Ge3AsP2 in C2/m, temperature: 300
functional: HSE06+D3
lattice part of the thermal conductivity parallel to c at 300 K (Boltzmann transport theory, HSE06 hybrid DFT): 11.45 W/m·K

ZnAlON in Pca2_1, temperature: 300
functional: DFT-HSE06
lattice part of the thermal conductivity parallel to c at 300 K (Boltzmann transport theory, HSE06 hybrid DFT): 32.36 W/m·K

ThRu2P2 in Pnma, temperature: 300
functional: DFT-HSE06
lattice part of the thermal conductivity parallel to c at 300 K (Boltzmann transport theory, HSE06 hybrid DFT): 8.96 W/m·K

cesium tetrafluoroaluminate in P-62m, temperature: 300
functional: DFT-HSE06
lattice part of the thermal conductivity parallel to c at 300 K (Boltzmann transport theory, HSE06 hybrid DFT): 3.93 W/m·K

Ca2Ge3O8 in C2/m, temperature: 300
functional: DFT-HSE06
lattice part of the thermal conductivity parallel to c at 300 K (Boltzmann transport theory, HSE06 hybrid DFT): 9.77 W/m·K

lithia in Fm-3m, temperature: 300
functional: DFT-HSE06
lattice part of the thermal conductivity parallel to c at 300 K (Boltzmann transport theory, HSE06 hybrid DFT): 20.72 W/m·K

ScB3O6 in Ibam, temperature: 300
functional: DFT-HSE06
lattice part of the thermal conductivity parallel to c at 300 K (Boltzmann transport theory, HSE06 hybrid DFT): 9.38 W/m·K

Sc2GeTe4 in C2/m, temperature: 300
functional: DFT-HSE06
lattice part of the thermal conductivity parallel to c at 300 K (Boltzmann transport theory, HSE06 hybrid DFT): 1.01 W/m·K